We ran rev-vdW-DF2 on the decomposition of chemisorbed or physisorbed RhI3 to surface-bound RhI2 and I on Al/Rh-terminated RhAl(110) and found that its Rh-I distance in the transition state (breaking bond) is 3.27 Å, its magnitude of the transition state's imaginary frequency (rigid slab) is 35 cm-1, its net Bader charge on the adsorbate in the transition state is -1.48 e and its zero-point correction to the forward barrier is 0.00 eV.